Simulation summary

Within HSE06+D3(BJ), BiSbAs2Se2 (C2/m) (remark: doubtful: it includes the strain energy of another functional's geometry) is found to have an E_mix (ref. BiAsSe and SbAsSe, both C2/m) of 4.348 meV atom⁻¹.